DFT results

2H-tantalum(IV) telluride by rev-vdW-DF2 → crystal density 9.13 g cm⁻³, E_hull (compound itself excluded from the hull) 36 meV per atom, density of states at the Fermi energy 0.90 per eV per atom; vs experimental value: TaTe2 (phase not stated): density = 9.4 g/cm³ (monoclinic)
Rb2MnCl4F2 (I4/mmm) by r2SCAN+rVV10 → crystal density 3.16 g cm⁻³, E_hull (compound itself excluded from the hull) 36 meV per atom, energy of cohesion 3.54 eV per atom
Rb2NaGdF6 (I4/m) by r²SCAN → crystal density 4.39 g cm⁻³, E_hull (compound itself excluded from the hull) 20 meV per atom, energy of cohesion 4.72 eV per atom
monoclinic CaMnSi₂O₆ (C2/c, monoclinic) by r²SCAN → crystal density 3.56 g cm⁻³, E_hull (compound itself excluded from the hull) -1 meV per atom, energy of cohesion 6.11 eV per atom; vs experimental value: density = 3.52 g/cm³ (johannsenite)
monoclinic WTeSe (Cm, monoclinic) by r2SCAN+rVV10 → crystal density 9.21 g cm⁻³, E_hull (compound itself excluded from the hull) 33 meV per atom, energy of cohesion 4.84 eV per atom
orthorhombic Pt₃B₂ (Pbcn, orthorhombic) by r²SCAN → crystal density 16.33 g cm⁻³, energy of cohesion 6.05 eV per atom, density of states at the Fermi energy 0.25 per eV per atom
cubic Ni₆Al₂B (Fm3̄m, cubic) by r²SCAN → crystal density 7.24 g cm⁻³, E_hull (compound itself excluded from the hull) 13 meV per atom, energy of cohesion 5.04 eV per atom, density of states at the Fermi energy 0.53 per eV per atom
AgRhTe4 (P21/c) by r²SCAN → crystal density 7.81 g cm⁻³, E_hull (compound itself excluded from the hull) 2 meV per atom, energy of cohesion 3.16 eV per atom, density of states at the Fermi energy 0.33 per eV per atom
tetragonal V₂FeBeP₂ (P4̄m2, tetragonal) by r2SCAN+rVV10 → crystal density 5.80 g cm⁻³, E_hull (compound itself excluded from the hull) 34 meV per atom, energy of cohesion 4.97 eV per atom, density of states at the Fermi energy 0.40 per eV per atom
orthorhombic CaH(NH₂) (P2₁2₁2₁, orthorhombic) by r²SCAN → crystal density 1.72 g cm⁻³, E_hull (compound itself excluded from the hull) 51 meV per atom, energy of cohesion 3.40 eV per atom
hexagonal osmium(VI) oxide (P6/mmm, hexagonal) by r²SCAN → crystal density 7.01 g cm⁻³, E_hull (compound itself excluded from the hull) 16 meV per atom, energy of cohesion 5.20 eV per atom, density of states at the Fermi energy 0.40 per eV per atom
orthorhombic GdNiZnGa₃ (Pmma, orthorhombic) by r2SCAN+rVV10 → crystal density 8.29 g cm⁻³, E_hull (compound itself excluded from the hull) 35 meV per atom, energy of cohesion 3.85 eV per atom, density of states at the Fermi energy 0.21 per eV per atom